GeSi3 [No. 25], 3 GPa / LDA (remark: doubtful: the gap is so narrow that the bands may be inverted) / effective mass of electrons: 0.32 m₀
BaSnHf2O6 [P4/mmm] / PBEsol (remark: doubtful) / effective mass of electrons: 0.82 m₀
TaNb2AsO10 [No. 6] / r²SCAN / effective mass of electrons: 0.75 m₀
Ba2ZrSnO6 [No. 123] / LDA / effective mass of electrons: 0.33 m₀
Pb3Cl5Br [Cmc21], at 4.5 GPa / SCAN (remark: doubtful) / effective mass of electrons: 0.69 m₀
ZrGeO4 [I-4m2] / r²SCAN / effective mass of electrons: 0.59 m₀
Zn6GaAl3O12 [Cm] / AM05 / effective mass of electrons: 0.26 m₀
Rb2TeCl3I3 [No. 160] / LDA / effective mass of electrons: 0.45 m₀
beta-NaS, biaxial ε∥ = +2%, (0001) plane / PBEsol / effective mass of electrons: 0.56 m₀
BaAu2O4 [No. 88] / r²SCAN (remark: doubtful) / effective mass of electrons: 3.04 m₀
HfZr3O8 [No. 121] / r²SCAN / effective mass of electrons: 0.87 m₀
Sn3ZrS4Se4 [P-3m1], on the lattice of Sn3GeS4Se4 / vdW-DF / effective mass of electrons: 0.49 m₀